{"formula": "Ca2IrPt3Ge4", "sg": "#115", "xc": "r2SCAN", "per-atom electron population of the occupied Ir(5d) states": 8.2, "centre of gravity of the occupied Ir 5d states with respect to the Fermi energy [eV]": -3.21, "per-atom electron population of the occupied Pt(5d) states": 9.0, "centre of gravity of the occupied Pt 5d states with respect to the Fermi energy [eV]": -4.15, "per-atom electron population of the occupied Ge(4s) states": 1.5, "centre of gravity of the occupied Ge 4s states with respect to the Fermi energy [eV]": -9.35}
{"formula": "YAg2Au8", "sg": "#12", "xc": "r2SCAN", "per-atom electron population of the occupied Y(4d) states": 2.3, "centre of gravity of the occupied Y 4d states with respect to the Fermi energy [eV]": -3.45, "per-atom electron population of the occupied Ag(4d) states": 9.9, "centre of gravity of the occupied Ag 4d states with respect to the Fermi energy [eV]": -4.55, "per-atom electron population of the occupied Au(5d) states": 9.7, "centre of gravity of the occupied Au 5d states with respect to the Fermi energy [eV]": -4.48}
{"formula": "Ac3CmZr4O14", "sg": "R-3m", "xc": "r2SCAN", "per-atom electron population of the occupied Ac(6d) states": 1.0, "occupied Ac 6d band centre relative to the VBM [eV]": -2.93, "per-atom electron population of the occupied Ac(5f) states": 0.4, "occupied Ac 5f band centre relative to the VBM [eV]": -2.24, "Cm 6d orbital occupancy per atom": 1.1, "centroid of the occupied Cm 6d PDOS (VBM set to zero) [eV]": -2.85}
{"formula": "SrMgZn", "sg": "#189", "xc": "r2SCAN", "per-atom electron population of the occupied Zn(3d) states": 10, "centre of gravity of the occupied Zn 3d states with respect to the Fermi energy [eV]": -7.29}